Simulation summary

HSE06 on r²SCAN geometries gives Cl-doped β-Ga₂O₃ (C2/m, 5.56% of O sites substituted, 3.2×10²¹ cm⁻³) (periodic array of neutral dopants, site beside 3 Ga (1 of them tetrahedral), at the undoped r2SCAN lattice, no spin-orbit coupling) (remark: this method missed its lab check) a rigid-band optical effective mass of the undoped host along the a axis at the same electron density of 0.591 mₑ, a Drude optical mass parallel to b for the undoped host bands rigidly filled with the same number of conduction electrons of 0.556 mₑ and a rigid-band optical effective mass of the undoped host along c* at the same electron density of 0.546 mₑ.
r2SCAN meta-GGA predicts that W-doped β-Ga₂O₃ (C2/m, 8.33% of Ga sites substituted, 3.2×10²¹ cm⁻³) (periodic array of neutral dopants, site beside 6 O, at the undoped r2SCAN lattice, site symmetry m, no spin-orbit coupling) (remark: the same calculation in HSE06 missed its lab check; dopant states pin the Fermi level, so the carrier count is an estimate) has a rigid-band optical effective mass of the undoped host along the a axis at the same electron density of 0.318 mₑ, a Drude optical mass parallel to b for the undoped host bands rigidly filled with the same number of conduction electrons of 0.318 mₑ and a rigid-band optical effective mass of the undoped host along c* at the same electron density of 0.306 mₑ.
LAK on r²SCAN geometries gives H-doped β-Ga₂O₃ (C2/m, 1.67% of O sites substituted, 9.5×10²⁰ cm⁻³) (periodic array of neutral dopants, site beside 3 Ga (1 of them tetrahedral), at the undoped r2SCAN lattice, site symmetry m, no spin-orbit coupling) (remark: the same calculation in HSE06 missed its lab check; another form is close in energy, and other methods may prefer it) a rigid-band optical effective mass of the undoped host along the a axis at the same electron density of 0.436 mₑ, a Drude optical mass parallel to b for the undoped host bands rigidly filled with the same number of conduction electrons of 0.425 mₑ and a rigid-band optical effective mass of the undoped host along c* at the same electron density of 0.419 mₑ.
HSE06 on r²SCAN geometries predicts that β-Ga2O3 (C2/m) with I on 2.78% of the O sites (1.6×10²¹ cm⁻³) (periodic array of neutral dopants, site beside 3 Ga (1 of them tetrahedral), at the undoped r2SCAN lattice, no spin-orbit coupling) (remark: this method missed its lab check; forms that distort the whole host were lower) has a rigid-band optical effective mass of the undoped host along the a axis at the same electron density of 0.482 mₑ, a Drude optical mass parallel to b for the undoped host bands rigidly filled with the same number of conduction electrons of 0.460 mₑ and a rigid-band optical effective mass of the undoped host along c* at the same electron density of 0.457 mₑ.
HSE06 on r²SCAN geometries predicts that Hf-doped β-Ga₂O₃ (C2/m, 2.5% of Ga sites substituted, 9.5×10²⁰ cm⁻³) (periodic array of neutral dopants, site beside 6 O, at the undoped r2SCAN lattice, no spin-orbit coupling) (remark: this method missed its lab check) has a rigid-band optical effective mass of the undoped host along the a axis at the same electron density of 0.424 mₑ, a Drude optical mass parallel to b for the undoped host bands rigidly filled with the same number of conduction electrons of 0.410 mₑ and a rigid-band optical effective mass of the undoped host along c* at the same electron density of 0.405 mₑ.